{"compound": "Ba₂HfZrO₆", "space_group": "P4/mmm, No. 123", "method": "r²SCAN", "computed energy gap [eV]": 3.85}
{"compound": "platinum disulfide", "space_group": "P2₁/c, No. 14", "method": "r2SCAN+D4", "computed smallest direct gap [eV]": 1.43}